Calculated properties

[rev-vdW-DF2] CH* + O* → OH* + C* on the Mo(110) surface (remark: this method missed its lab check): activation barrier from the separately adsorbed reactants = 2.04 eV
[rev-vdW-DF2] the reaction CH2CHC(O)CHCHC* + O* → CH2CHC(O)CHCC* + OH* on Rh(211) (remark: this method missed its lab check): activation barrier from the separately adsorbed reactants = 1.29 eV
[rev-vdW-DF2] the reaction CH3NC(CH3)O* + O* → CH3C(O)NCH2* + OH* on Ru(0001) (remark: this method missed its lab check): activation barrier from the separately adsorbed reactants = 1.42 eV